First-principles data

crystal & case & functional & remark & net Rh GPC at 200 °C [atoms/nm²] \\
\hline
thermal ALD of Rh on Rh(111) from Rh(acetylacetonate)(CO)2, followed by (CH3)2NNH2 & doses: 10 Pa for 2 s then 100 Pa for 10 s, with 5 s purges, acac: acetylacetonate & a mean-field microkinetic model on optB88-vdW//rev-vdW-DF2 (worse than guessing on published processes) & this model missed its lab check; the model has no sink for the precursor's carbon, so any that stays limits growth; self-limited growth, with solid C favoured & 4.0 \\